DFT results

crystal	space group	case	functional	remark	result
m-hafnium dioxide	-	Au$_\text{i}$ defect, charge 0, spin 1/2, about C1 symmetry, nucleus: O with 4 Hf at 2.13 to 2.33 Å, 2.95 Å from the atom with the most spin	DD-PBE0 on HSE06 geometries	this charge is never the stable one; the sign means little, as η is near 1	nuclear quadrupole coupling constant of ¹⁷O 0.32 MHz
indium gallium zinc oxide	P2/m, No. 10	F$_\text{i}$–H$_\text{i}$ pair, Ga and Zn ordered in rows, charge +1, spin 1/2, about C1 symmetry, nucleus: O with 2 Ga at 1.81 to 2.07 Å and 1 Zn at 2.02 Å, 2.25 Å from the atom with the most spin	r2SCAN on HSE06 geometries	a lower, rearranged state exists	nuclear quadrupole coupling constant of ¹⁷O -4.29 MHz; local spin population from Voronoi analysis 0.354 electrons
β-Ga2O3	C2/m	Co on Ga's site, charge +1, spin 1/2, on the Ga site with 6 O at a mean 2.00 Å, about Cs symmetry, nucleus: O with 3 Ga at 1.91 to 2.10 Å and 1 Co at 1.95 Å, 1.95 Å from the atom with the most spin, mean of 2 alike	r2SCAN on HSE06 geometries	-	nuclear quadrupole coupling constant of ¹⁷O -3.88 MHz; local spin population from Voronoi analysis -0.015 electrons
sapphire (aluminium oxide)	-	v$_\text{Al}$–H$_\text{i}$ pair, charge 0, spin 1, about C1 symmetry, nucleus: O with 4 Al at 1.87 to 2.01 Å, 2.5 Å from the atom with the most spin	PBEsol on HSE06 geometries	the ground state is unsure; the sign means little, as η is near 1	nuclear quadrupole coupling constant of ¹⁷O -0.93 MHz
alpha-quartz silicon(IV) oxide	P3$_{2}$21, No. 154	Sn$_\text{Si}$–v$_\text{O}$ pair, charge -1, spin 1/2, about C1 symmetry, nucleus: O with 2 Si at 1.61 to 1.62 Å, 3.35 Å from the atom with the most spin	r2SCAN on HSE06 geometries	-	nuclear quadrupole coupling constant of ¹⁷O -5.37 MHz; local spin population from Voronoi analysis 0.027 electrons
wurtzite zinc monoxide	P6$_{3}$mc, No. 186	v$_\text{O}$–v$_\text{O}$ pair, charge +1, spin 1/2, about C1 symmetry, nucleus: O with 4 Zn at 1.95 to 1.99 Å, 1.95 Å from the atom with the most spin	r2SCAN on HSE06 geometries	this charge is never the stable one	nuclear quadrupole coupling constant of ¹⁷O -0.80 MHz; local spin population from Voronoi analysis 0.025 electrons
m-zirconium oxide	-	La$_\text{Zr}$ defect, charge +2, spin 3/2, about C1 symmetry, nucleus: O with 2 Zr at 2.06 to 2.24 Å, 1 O at 2.31 Å and 1 La at 2.37 Å, 6.0 Å from the atom with the most spin, mean of 2 alike	r2SCAN on HSE06 geometries	a lower, rearranged state exists	nuclear quadrupole coupling constant of ¹⁷O -7.80 MHz; local spin population from Voronoi analysis 0.472 electrons
sinoite (disilicon dinitride oxide)	-	Al$_\text{Si}$ defect, charge +1, spin 1, about C1 symmetry, nucleus: O with 2 Si at 1.60 to 1.64 Å, 2.65 Å from the atom with the most spin, mean of 2 alike	r2SCAN on HSE06 geometries	-	nuclear quadrupole coupling constant of ¹⁷O -4.73 MHz; local spin population from Voronoi analysis 0.030 electrons
HfZrO4	Pc	interstitial O next to interstitial O, polar orthorhombic phase, Hf and Zr in alternate (001) planes, charge -1, spin 1/2, about C1 symmetry, nucleus: O with 1 Zr at 2.06 Å and 2 Hf at 2.07 to 2.18 Å, 2.55 Å from the atom with the most spin	r2SCAN on HSE06 geometries	this charge is never the stable one	nuclear quadrupole coupling constant of ¹⁷O 1.59 MHz; local spin population from Voronoi analysis 0.030 electrons
zinc-blende GaP	F-43m	O on P's site, charge 0, spin 1/2, about C3v symmetry, nucleus: O with 3 Ga at 2.00 Å, part of the defect, 2.9 Å from the atom with the most spin	r2SCAN on HSE06 geometries	-	nuclear quadrupole coupling constant of ¹⁷O 6.45 MHz; local spin population from Voronoi analysis 0.099 electrons
cubic yttrium(III) oxide	-	O$_\text{i}$ defect, charge +1, spin 1/2, about C1 symmetry, nucleus: O with 1 O at 1.32 Å and 3 Y at 2.31 to 2.60 Å, 1.32 Å from the atom with the most spin	HSE06	the sign means little, as η is near 1	nuclear quadrupole coupling constant of ¹⁷O -14.8 MHz; nuclear quadrupole coupling asymmetry η 0.91
rutile tin(IV) oxide	P4$_{2}$/mnm, No. 136	N$_\text{O}$ defect, charge +2, spin 1/2, about C1 symmetry, nucleus: O with 1 N at 1.40 Å and 3 Sn at 2.20 to 2.44 Å, 1.4 Å from the atom with the most spin	r2SCAN on HSE06 geometries	this charge is never the stable one	nuclear quadrupole coupling constant of ¹⁷O -13.0 MHz; local spin population from Voronoi analysis 0.103 electrons
B1 magnesium monoxide	-	v$_\text{Mg}$ defect, charge +2, spin 2, about D4h symmetry, nucleus: O with 5 Mg at 2.13 to 2.25 Å, with the most spin, mean of 4 alike	r2SCAN on HSE06 geometries	HSE06, which gave the structure, may spread the hole too far	nuclear quadrupole coupling constant of ¹⁷O -10.8 MHz; local spin population from Voronoi analysis 0.626 electrons